r²SCAN gives Cl bound to the Ir vacancy in IrSi (Pnma) (4 Si and 1 Ir around the chlorine atom) a net Bader charge of chlorine of -0.81 e and a Cl Bader volume of 17.0 Å³.
r²SCAN on r²SCAN+rVV10 geometries predicts that a Cl atom (in Cl4Ta; bonded to Ta; accepting an H bond from O) of the adsorbed product of the step O-H* + TaCl5 → O-TaCl4* + HCl on OH-terminated m-ZrO2(-111) (4.5 bridging OH nm⁻²) (at a coverage of 0.75/nm²) (remark: the product may have lower forms) has a Bader effective charge of chlorine in the ground state of -0.60 e, a Bader charge on Cl in the core-hole state, including the charge of the hole of 0.06 e and a number of electrons gained by the adsorbate on core-hole formation from Bader analysis, which overestimates the charge transfer of 0.21.
r²SCAN predicts that an additional Cl atom in a-Ir45Ta55 (in one cell, at the highest saddle of the easiest endless path, with nearby atoms Ta 2.33, Ta 2.36, Ta 2.38, Ta 2.46, Ir 2.51 Å away) (remark: a learned potential made the glass) has a Bader effective charge of Cl of -0.89 e, an approximate partial atomic volume of chlorine of 19.7 Å³ and a max. host atom displacement (Ta moves most) of 1.07 Å.
r²SCAN on r²SCAN+rVV10 geometries predicts that a Cl atom (bonded to In of the surface) of the adsorbed product of the step TiCl4 → TiCl3* + Cl* on bare InP(110) (coverage 0.68 per nm²) (remark: the product may have lower forms) has a Bader effective charge of chlorine in the ground state of -0.62 e, a Bader charge on Cl in the core-hole state, including the charge of the hole of 0.06 e and a number of electrons gained by the adsorbate on core-hole formation from Bader analysis, which overestimates the charge transfer of 0.25.
r²SCAN on r²SCAN+rVV10 geometries predicts that a Cl atom (bonded to Mo) of intact adsorbed MoOCl4 on bare TiSi2 (001) substrate (C54 phase) (at a coverage of 0.64/nm²) (remark: the thin slab distorts; the surface is metastable, as it has a lower form; partly dissociated, with a bond stretched by over 18%; at best metastable, as a reacted form is lower; a charge-transfer final state, so the main line may lie higher) has a Bader charge on Cl in the core-hole state, including the charge of the hole of 0.03 e and a number of electrons gained by the adsorbate on core-hole formation from Bader analysis, which overestimates the charge transfer of 0.82.
r²SCAN on r²SCAN+rVV10 geometries predicts that a Cl atom (bonded to Ta; Cl-Ta 2.33 Å; one of 3 alike) of intact adsorbed TaCl5 on Ge(100)-p(2×2) (clean, buckled dimers) (at a coverage of 0.78/nm²) has a Bader effective charge of chlorine in the ground state of -0.55 e and a spread of the Cl 2p3/2 initial-state shifts across like atoms (highest minus lowest) of 0.07 eV.
r²SCAN predicts that an additional Cl atom in a-Ta50Si20N30 (in one cell, at the highest saddle of the easiest endless path, with nearby atoms Ta 2.50, Si 2.54, Ta 2.54, N 2.56, Si 2.60, Ta 2.62, N 2.65 Å away) (remark: a learned potential made the glass) has a Bader effective charge of Cl of -0.77 e, an approximate partial atomic volume of chlorine of 23.5 Å³ and a max. host atom displacement (Si moves most) of 1.47 Å.
r²SCAN on r²SCAN+rVV10 geometries gives a Cl atom (bonded to Si; Cl-Si 2.09 Å; one of 2 alike) of intact adsorbed Si2Cl6 on bare β-Si3N4(0001) (coverage 0.67 per nm²) (remark: the surface is metastable, as it has a lower form; partly dissociated, with a bond stretched by over 18%; at best metastable, as a reacted form is lower) a Bader effective charge of chlorine in the ground state of -0.73 e, a Bader charge on Cl in the core-hole state, including the charge of the hole of 0.01 e, a number of electrons gained by the adsorbate on core-hole formation from Bader analysis, which overestimates the charge transfer of 0.19 and a spread of the Cl 2p3/2 initial-state shifts across like atoms (highest minus lowest) of 0.22 eV.
r²SCAN gives an additional Cl atom in a-Ru80P20 (single model cell, deepest site, distances to Ru of 2.31, 2.34, 2.38, 2.47, 2.56, 2.79 Å) (remark: a most stable site has a host atom moved to another place, and a lower one may have been missed; a learned potential made the glass) a Bader effective charge of Cl of -0.51 e, an approximate partial atomic volume of chlorine of 19.4 Å³ and a max. host atom displacement (Ru moves most) of 2.43 Å.
r²SCAN gives a pair made of a substitutional chlorine impurity at the sulfur site and a substitutional tantalum impurity at the tungsten site in 2H-WS2 (2H polytype, at the measured lattice, charge 0, atom: Cl with 2 W at 2.47 Å, 1 Ta at 2.50 Å and 4 S at 3.14 to 3.17 Å, part of the defect) a ground-state partial charge on chlorine from Bader analysis of -0.54 e.
r²SCAN on r²SCAN+rVV10 geometries gives a Cl atom (bonded to Mo; accepting an H bond from O; Cl-Mo 2.42 Å) of intact adsorbed MoO2Cl2 on amorphous Ta2O5 bearing 4.7 OH groups per square nanometer (at a coverage of 0.79/nm²) (remark: one small patch, and a learned potential made the glass; the surface is metastable, as it has a lower form) a Bader effective charge of chlorine in the ground state of -0.60 e, a Bader charge on Cl in the core-hole state, including the charge of the hole of 0.06 e and a number of electrons gained by the adsorbate on core-hole formation from Bader analysis, which overestimates the charge transfer of 0.21.
r²SCAN on r²SCAN+rVV10 geometries gives a surface Cl atom (bonded to Al of the adsorbate; 0.4 Å below the adsorbate-free surface's top heavy atom) beside reacted AlMe2Cl (split into CH3AlCl2 (with Cl from the slab, on Cl) and CH3 (on Si)) on Si0.5Ge0.5(100)-(2×1), with one Cl on each dimer atom (coverage 0.82 per nm²) (remark: one random arrangement of the alloy; other products may be lower) a Bader effective charge of chlorine in the ground state of -0.82 e and a Bader charge on Cl in the core-hole state, including the charge of the hole of -0.05 e.
r²SCAN on r²SCAN+rVV10 geometries predicts that a Cl atom (bonded to Hf; one of 2 alike) of intact adsorbed HfCl4 on bare zinc-blende ZnS(110) (at a coverage of 0.82/nm²) has a Bader effective charge of chlorine in the ground state of -0.56 e, a Bader charge on Cl in the core-hole state, including the charge of the hole of 0.11 e and a number of electrons gained by the adsorbate on core-hole formation from Bader analysis, which overestimates the charge transfer of 0.21.
r²SCAN on r²SCAN+rVV10 geometries predicts that a Cl atom (in ClMoO2; bonded to Mo) of the adsorbed product of the step MoO2Cl2 → MoO2Cl* + Cl* on clean Au(111) (at a coverage of 0.86/nm²) (remark: the real surface's full reconstruction is left out; the product may have lower forms) has a Bader effective charge of chlorine in the ground state of -0.48 e, a Bader charge on Cl in the core-hole state, including the charge of the hole of 0.06 e and a number of electrons gained by the adsorbate on core-hole formation from Bader analysis, which overestimates the charge transfer of 0.72.
r²SCAN on r²SCAN+rVV10 geometries gives a Cl atom (bonded to 3 W of the surface) of reacted HfCl4 (split into Cl3Hf (on O and W) and Cl (on W)) on O-covered W(110) (0.50 ML, threefold sites, 2×1) (at a coverage of 0.88/nm²) (remark: other products may be lower) a Bader effective charge of chlorine in the ground state of -0.54 e, a Bader charge on Cl in the core-hole state, including the charge of the hole of -0.04 e and a number of electrons gained by the adsorbate on core-hole formation from Bader analysis, which overestimates the charge transfer of 0.53.
r²SCAN on r²SCAN+rVV10 geometries gives a Cl atom (bonded to 3 Co of the surface; one of 3 alike) of the adsorbed product of the step MoCl3* → MoCl2* + Cl* (earlier: MoCl5 dissociates at its bond to Cl, then the fragment gives Cl to the face) on clean Co(0001) (at a coverage of 1.19/nm²) (remark: the product may have lower forms) a Bader effective charge of chlorine in the ground state of -0.54 e, a Bader charge on Cl in the core-hole state, including the charge of the hole of -0.04 e and a number of electrons gained by the adsorbate on core-hole formation from Bader analysis, which overestimates the charge transfer of 0.61.
r²SCAN predicts that a substitutional chlorine impurity at the carbon site in 4H-SiC (P6_3mc) (4H polytype, charge +1, on the C site with 4 Si at 1.88 to 1.90 Å, atom: Cl with 4 Si at 2.25 to 2.62 Å, part of the defect) (remark: the ground state's spin is unsure) has a ground-state partial charge on chlorine from Bader analysis of -0.91 e.
r²SCAN on r²SCAN+rVV10 geometries predicts that a Cl atom (bonded to Ir of the surface) of reacted NbCl5 (split into Cl4Nb (on Ir and O) and Cl (on Ir)) on Ir(111)-(2×2) with 0.25 ML of O in fcc sites (at a coverage of 0.98/nm²) (remark: other products may be lower) has a Bader effective charge of chlorine in the ground state of -0.35 e, a Bader charge on Cl in the core-hole state, including the charge of the hole of 0.07 e and a number of electrons gained by the adsorbate on core-hole formation from Bader analysis, which overestimates the charge transfer of 0.66.
r²SCAN on r²SCAN+rVV10 geometries gives a Cl atom (bonded to Ga of the surface) of reacted AlCl3 (split into AlCl2 (on Ga and O) and Cl (on Ga)) on bare β-Ga2O3(010) (coverage 0.73 per nm²) (remark: the surface is metastable, as it has a lower form; other products may be lower) a Bader effective charge of chlorine in the ground state of -0.58 e, a Bader charge on Cl in the core-hole state, including the charge of the hole of 0.12 e and a number of electrons gained by the adsorbate on core-hole formation from Bader analysis, which overestimates the charge transfer of 0.28.
r²SCAN on r²SCAN+rVV10 geometries gives a surface Cl atom (with no bond; accepting an H bond from N; 1.0 Å below the adsorbate-free surface's top heavy atom) beside reacted tBuNH2 (bonded to the surface, from which Cl came loose) on silicon (100) surface in the 2×1 reconstruction with one chlorine atom bonded to each dimer atom (at a coverage of 0.85/nm²) (remark: other products may be lower) a Bader effective charge of chlorine in the ground state of -0.70 e and a Bader charge on Cl in the core-hole state, including the charge of the hole of -0.04 e.
r²SCAN on r²SCAN+rVV10 geometries gives a Cl atom (bonded to Mo; Cl-Mo 2.54 Å) of intact adsorbed MoO2Cl2 on (NH2 + H)/AlN(10-10) (one Al-NH2 bond per top Al, one N-H bond per top N) (at a coverage of 1.08/nm²) a Bader effective charge of chlorine in the ground state of -0.67 e, a Bader charge on Cl in the core-hole state, including the charge of the hole of 0.03 e and a number of electrons gained by the adsorbate on core-hole formation from Bader analysis, which overestimates the charge transfer of 0.15.
r²SCAN on r²SCAN+rVV10 geometries gives a Cl atom (in Cl5Si2; bonded to Si; Cl-Si 2.09 Å; one of 2 alike) of reacted Si2Cl6 (split into Cl5Si2 (on Cu) and Cl (on Cu)) on bare Cu(100) (coverage 0.99 per nm²) (remark: other products may be lower) a Bader effective charge of chlorine in the ground state of -0.74 e, a Bader charge on Cl in the core-hole state, including the charge of the hole of -0.07 e, a number of electrons gained by the adsorbate on core-hole formation from Bader analysis, which overestimates the charge transfer of 0.67 and a spread of the Cl 2p3/2 initial-state shifts across like atoms (highest minus lowest) of 0.34 eV.
r²SCAN on r²SCAN+rVV10 geometries predicts that a Cl atom (bonded to Hf, and to Ta of the surface; one of 2 alike) of intact adsorbed HfCl4 on clean Ta(110) (at a coverage of 0.81/nm²) (remark: partly dissociated, with a bond stretched by over 18%) has a Bader effective charge of chlorine in the ground state of -0.71 e, a Bader charge on Cl in the core-hole state, including the charge of the hole of -0.10 e and a number of electrons gained by the adsorbate on core-hole formation from Bader analysis, which overestimates the charge transfer of 0.67.
r²SCAN on r²SCAN+rVV10 geometries gives a Cl atom (bonded to Hf of the surface) of the adsorbed product of the step TiCl3* → TiCl2* + Cl* (earlier: TiCl4 dissociates at its bond to Cl) on clean m-HfO2(-111) (at a coverage of 0.76/nm²) (remark: the product may have lower forms) a Bader effective charge of chlorine in the ground state of -0.69 e, a Bader charge on Cl in the core-hole state, including the charge of the hole of 0.04 e and a number of electrons gained by the adsorbate on core-hole formation from Bader analysis, which overestimates the charge transfer of 0.20.
r²SCAN on r²SCAN+rVV10 geometries gives a Cl atom (in Cl3Hf; bonded to Hf; accepting an H bond from O; one of 2 alike) of reacted HfCl4 (split into Cl3Hf (on In and O) and Cl (on In)) on hydroxylated bixbyite In2O3(111) surface with 3.4 bridging OH groups per nm² (at a coverage of 0.56/nm²) (remark: other products may be lower) a Bader effective charge of chlorine in the ground state of -0.66 e, a Bader charge on Cl in the core-hole state, including the charge of the hole of 0.06 e, a number of electrons gained by the adsorbate on core-hole formation from Bader analysis, which overestimates the charge transfer of 0.25 and a spread of the Cl 2p3/2 initial-state shifts across like atoms (highest minus lowest) of 0.08 eV.
r²SCAN on r²SCAN+rVV10 geometries gives a Cl atom (in ClSb; bonded to Sb) of the adsorbed product of the step O-H* + O-SbCl2* → (O)2SbCl* + HCl (earlier: SbCl3 binds at O-H and loses Cl as HCl) on amorphous SiO2 bearing 4.1 OH groups per square nanometer (at a coverage of 0.69/nm²) (remark: one small patch, and a learned potential made the glass; the surface is metastable, as it has a lower form; the product may have lower forms) a Bader effective charge of chlorine in the ground state of -0.56 e.